Computed values

## borosilicate glass with an atomic ratio B:Si = 4:15 (modeled as Si30B8O72), reaction B-O + HCl → B-Cl + H-O of one molecule with one B-O bond, one typical 1.36 Å bond, attacked B coordination: 3 O, leaving O coordination: 1 B + 1 Si, angle at leaving O: 149°, molecule adjacent, before reaction
r²SCAN+rVV10 results
remark: the glass is a bond-switching model
Bader charge of the attacked B: 2.44 e
Bader charge of the leaving O: -1.64 e
Bader charge of the molecule's Cl: -0.35 e
Bader charge of the transferred H: 0.35 e

## BPSG with an atomic ratio B:P:Si = 3:2:14 (modeled as Si28B6P4O75), reaction B-O + CH3OH → B-OCH3 + H-O of one molecule with one B-O bond, at the top of the reaction barrier for one typical bond of 1.35 Å, first shell of 3 O around the attacked B and 1 B + 1 Si around the departing O, whose bond angle is 149°
r²SCAN+rVV10 results
remark: the glass is a bond-switching model; the attacked bond doesn't fully break
Bader charge of the attacked B: 2.44 e
Bader charge of the leaving O: -1.53 e
Bader charge of the molecule's O: -1.31 e
Bader charge of the transferred H: 0.63 e